{"formula": "α-Ga2O3", "sg": "R-3c", "case": "Ni on Ga's site, charge -1, 2 unpaired electrons, no free-carrier scattering, 1e20 defects/cm³", "xc": "HSE06 (partly with r2SCAN force constants) + T-matrix and Boltzmann transport", "remark": "the same calculation in r2SCAN missed its lab check on dopants that give free carriers; the defect's scattering is probably a little low; leaves out scattering by the defect's spin or reorientation", "lattice thermal conductivity perpendicular to the c axis at 300 K [W/(m·K)]": 14.0, "κph(300 K) along c [W/(m·K)]": 15.4}
{"formula": "m-zirconia", "case": "complex formed by a native O interstitial and a Nb-for-Zr substitution, charge -1, atom: O with 1 Nb at 2.01 Å, 2 Zr at 2.18 to 2.25 Å and 5 O at 2.30 to 2.59 Å, part of the defect", "xc": "HSE06 ΔSCF on r2SCAN geometries", "remark": "such values missed their lab check", "O 1s core-level shift with respect to the site-averaged pristine bulk value [eV]": -0.85}
{"formula": "amorphous In-Ga oxide (In:Ga = 1:2)", "case": "O atom (bonded to 2 In and 2 Ga; 3.75 Å from the defect) at interstitial H (charge +1; as a hydroxyl; nearest metals Ga at 2.4 Å, Ga at 2.5 Å, In at 3.0 Å, Ga at 3.2 Å and Ga at 3.3 Å)", "xc": "r²SCAN", "remark": "not checked against measurements; a learned potential made the glass; includes a lasting rearrangement of the glass; without the cell's charged background, about 0.2 eV higher per unit of positive charge; with the core hole its sign may differ", "initial-state O 1s binding energy relative to the average for oxygen in the defect-free film [eV]": -0.05, "initial-state O 1s core-level binding energy shift relative to the same atom in the defect-free structure [eV]": 0.06}
{"formula": "protonolysis reaction Hf(OH)Cl3(g) + H2O(g) → Hf(OH)2Cl2(g) + HCl(g)", "xc": "PBE0-D3(BJ)//ωB97X-D3(BJ)", "remark": "the same calculation in ωB97M-V missed its lab check on transition metals' reaction enthalpies", "enthalpy change from reactants to products at 298 K [kJ mol⁻¹]": 24.8}
{"formula": "gallium nitride", "case": "W-for-Ga substitution, defect conc. 1E20/cm3, q = +1, 2 unpaired e⁻, excl. free-carrier scattering", "xc": "HSE06 (partly with r2SCAN force constants) + T-matrix and Boltzmann transport", "remark": "the same calculation in r2SCAN missed its lab check on dopants that give free carriers; the defect's scattering is probably a little low; leaves out scattering by the defect's spin or reorientation; from a small supercell, whose images affect the defect strongly", "lattice thermal conductivity perpendicular to the c axis at 300 K [W/(m·K)]": 98.6, "κph(300 K) along c [W/(m·K)]": 91.1}
{"formula": "Al(C2H4)(C2H5)2 + H2 abstraction channel of the gas-phase H + Al(C2H5)3 reaction", "xc": "CCSD(T)//ωB97X-D3(BJ)", "enthalpy change from reactants to products at 298 K [kJ mol⁻¹]": -72.6}
{"formula": "SiIN(CH3)2 on the Mo/Si-terminated (110) surface of tetragonal MoSi2", "xc": "rev-vdW-DF2", "remark": "an adsorbate has partly split; some starts fell apart, so it may be short-lived", "intra-adsorbate Si–I bond length [Å]": 3.12}
{"formula": "otherwise clean GaP(001)-2×4 with mixed dimers", "case": "reaction PH3(g) + Cl* → PH2* + HCl(g) (exchange with a surface group; the molecule's H atom bonds to the surface group's Cl atom, and the rest of the molecule stays on the surface) at a surface Ga atom, H adsorbed on a neighboring P atom, simulation cell of 2.36 nm²", "xc": "transition-state theory on rev-vdW-DF2//r2SCAN+rVV10", "remark": "not checked against measurements; a lower path may exist; the barrier may be largely the molecule's release from another site; the products lie above the transition state", "log10 of the reaction rate per free site (s⁻¹) from the gas phase at 1 Torr and 400 °C": -1.8, "log10 of the reaction rate per free site (s⁻¹) from the gas phase at 1 Torr and 550 °C": -0.9, "log10 of the reaction rate per free site (s⁻¹) from the gas phase at 1 Torr and 700 °C": -0.3, "lg(k/s⁻¹) for passage over the barrier from the adsorbed state at 400 °C": 4.0, "lg(k/s⁻¹) for passage over the barrier from the adsorbed state at 550 °C": 5.5, "lg(k/s⁻¹) for passage over the barrier from the adsorbed state at 700 °C": 6.5}
{"formula": "α-cristobalite SiO2(101) with 4.9 single silanols per nm²", "case": "band of the Si-O stretch of OH bonded to Si (mixed with the motion of the slab's own bonds; 2 modes per cell) at the reacting site before the step O-HfCl3* + NH3 → O-HfCl2(NH2)* + HCl (earlier: HfCl4 binds at O-H and loses Cl as HCl), 1.6 nm² cell", "xc": "GGA-PBEsol", "remark": "not checked against measurements", "IIR per cell (E ⊥ surface) [km/mol]": 3.9}
{"formula": "RhCl3 adsorbed on Si-terminated MnP-type RhSi(011) (axes b < a < c) precovered with 7.6 CH3 per nm²", "case": "1.58 nm² surface supercell", "xc": "r2SCAN+rVV10//rev-vdW-DF2", "remark": "the same calculation in rev-vdW-DF2 missed its lab check on clean surfaces; the layer rearranges into a higher form than its reference, and a lower one may exist; an adsorbed state may be short-lived; it may split as it lands; the search may have missed a lower arrangement of the layer", "ΔE_ads relative to the clean surface (positive = weaker adsorption) [eV]": 2.29}
{"formula": "subsurface interstitial H under the Si-terminated C49-TiSi2(021) surface", "case": "axes a < c < b, 1.2 H atoms/nm², most stable site up to 2.37 Å deep", "xc": "rev-vdW-DF2", "remark": "the real surface would probably be partly covered by its own adatoms", "h_H above the clean-surface top atomic plane [Å]": -1.30, "shortest d(H–Si) [Å]": 1.70, "shortest d(H–Ti) [Å]": 1.93, "net Bader charge of H [e]": -0.61}
{"formula": "a single Zr adatom on Al(110)", "xc": "transition-state theory on r2SCAN+rVV10", "remark": "this method missed its lab check on barriers; the adatom is metastable, as it's lower once it enters or rearranges the surface; the prefactor is assumed, and may be tenfold off", "Γex per path for adatom exchange with a surface atom at 25 °C [s⁻¹]": 1.4e+09, "Γex per path for adatom exchange with a surface atom at 100 °C [s⁻¹]": 6.8e+09, "Γex per path for adatom exchange with a surface atom at 250 °C [s⁻¹]": 4e+10, "Γex per path for adatom exchange with a surface atom at 400 °C [s⁻¹]": 1.1e+11}